r2SCAN+rVV10 run on Bi₂Cu₄ThO₄S₄ (#139), spin-unpolarized finished: calculated band gap = 0.0 eV
DFT-r2SCAN run on zirconium titanium silicide (Zr₃Ti₂Si₃) (#193) finished: calculated band gap = 0.0 eV
DFT-HSE06 run on Ba₂Ge₃SiO₁₀ (#12) finished: calculated band gap = 4.2 eV
DFT-HSE06 run on Mg₆ZnAlSbTe₇ (#31) finished: calculated band gap = 2.3 eV